Computed values

[non-spin-polarized r2SCAN+rVV10//rev-vdW-DF2] CHCHCH* dissociation into C2H2* and CH* on Pt(111) (remark: the same calculation in rev-vdW-DF2 missed its lab check; these minima needn't be the lowest): forward barrier height from the neighbouring reactant-side minimum to the transition state = 1.142 eV, activation energy for the back reaction from the local minimum just after the saddle point = 1.398 eV
[non-spin-polarized r2SCAN+rVV10//rev-vdW-DF2] cleavage of Al(CH3)2 adsorbed on Ni2Al3(10-11) into Al(CH3) and CH3 surface species (remark: the same calculation in rev-vdW-DF2 missed its lab check; these minima needn't be the lowest): forward barrier height from the neighbouring reactant-side minimum to the transition state = 0.056 eV, activation energy for the back reaction from the local minimum just after the saddle point = 0.076 eV